We ran ωB97X-D3(BJ) on the gas-phase protolysis Zn(CH3)2 + N2H4 → Zn(NH2NH)(CH3) + CH4 and found that its d(Zn–N) of the new bond in the first product is 1.82 Å, its Zn–N Mayer bond order in the first product (new bond) is 0.99, its Hirshfeld charge of Zn in the first product is 0.51 e, its r_H–C (new bond in product 2) is 1.10 Å and its Mayer bond order of the new H-C bond in the second product is 1.00.

When gaseous Zn(NH2)2 (name: diamidozinc) is calculated with ωB97X-D3(BJ), the r(Zn-N) (center to ligand) is 1.812 Å and the angle subtended at Zn by two N atoms is 175 degrees.

We ran ωB97X-D3(BJ) on the reactant complex of the gas-phase ligand exchange SiH3N(CH3)2 + Zn(C2H5)2 → SiH3CH2CH3 + Zn(N(CH3)2)(C2H5) (singlet) and found that its Zn–N distance (bond formed in the reaction) is 2.34 Å and its Mayer bond order of the Zn–N bond formed in the reaction is 0.16.